Calculated properties

AcInO2Se (No. 11) | DFT-r2SCAN | VB1–VB2 splitting: 0.01 eV
C9H14CdKN3O10 (P-1) | r²SCAN+rVV10 | conduction-band effective mass: 17.00 m_0
perovskite potassium copper fluoride (No. 140) | r²SCAN+U | average QTAIM charge of K: 0.90 e | average QTAIM charge of Cu: 1.43 e | average QTAIM charge of F: -0.78 e
Y5RhS4 (No. 139) | DFT-r2SCAN | bulk modulus: 92 GPa